Simulation summary

Compound  Space group  Functional  Net moment [μB per atom]
Zn2C8O8N12H20ICl3  P1  HSE06+D3  0.00
Hf2Te3  R-3, #148  r²SCAN+rVV10  0.00